Simulation summary

Within r2SCAN+rVV10, DyIr3Si2 [Imma] (partner: Cu(001), face: (1 0 0)) is found to have an adhesion energy per unit area on Cu(001) calculated with r2SCAN+rVV10 of 3.62 J/m² and a r2SCAN+rVV10 wetting ratio with Cu(001) of 0.89.
Within r2SCAN+rVV10, Ta₂N₃Cl [C2/m, monoclinic] (partner: Cu(001)) is found to have an adhesion energy per unit area on Cu(001) calculated with r2SCAN+rVV10 of 0.35 J/m², a r2SCAN+rVV10 wetting ratio with Cu(001) of 0.09 and an interface energy with Cu(001) (r2SCAN+rVV10) of 2.00 J/m².
Within r2SCAN+rVV10, Ni₉AlGe₂ [P4/mmm, tetragonal] (partner: Cu(001)) is found to have an adhesion energy per unit area on Cu(001) calculated with r2SCAN+rVV10 of 4.88 J/m² and a r2SCAN+rVV10 wetting ratio with Cu(001) of 1.19.
Within r2SCAN+rVV10, ErHf2Os3 [P4/mmm] (partner: Cu(001)) is found to have an adhesion energy per unit area on Cu(001) calculated with r2SCAN+rVV10 of 3.89 J/m² and a r2SCAN+rVV10 wetting ratio with Cu(001) of 0.95.